Computed values

La1 O3 Y1 (P-6m2), N at the O position, 1 in every 18 substituted / r2SCAN+D3(BJ) / net spin moment of the cell 1 μB / largest spin moment on one atom 0.755 μB
Ag1 In5 (I4/mcm), Sn at the In position (9-fold site), 1 in every 20 substituted / PBEsol (remark: doubtful) / substitution energy 0.1 eV
Ni3 Pd1 (R-3m), (11-20) facet, 5.1 Å thick / LDA / computed band gap 0.0 eV
Ni2 Pd1 Si4 (R-3m), (10-11) facet, 12.6 Å thick / PBEsol / computed band gap 0.0 eV
Hf1 Pd1 Rh1 Sn1 (F-43m), neutral vacancy on the Hf sublattice, 32-atom supercell, elemental reference states / rev-vdW-DF2 (remark: doubtful: it includes the strain energy of another functional's geometry) / formation energy 1.8 eV
O5 Sc2 Zn2 (R3m) / GW (G0W0@r2SCAN) / computed widest gap near the Fermi level 4.241 eV / computed gap between filled and empty levels 4.241 eV
C5 Ta1 Ti5 (P-1) / r2SCAN / density of states within about 0.4 eV of the Fermi level 0.347 states/eV per atom
S2 Te3 Y6 Zn1 (C2/m), P at the Te position (site 1 of 2), 1 in every 9 substituted / r2SCAN / lattice constant a 7.157 Å / lattice constant b 12.40 Å / lattice constant c 7.314 Å / mean distance from the doped site to its 6 nearest neighbours 2.885 Å / change in volume per atom -1.367 %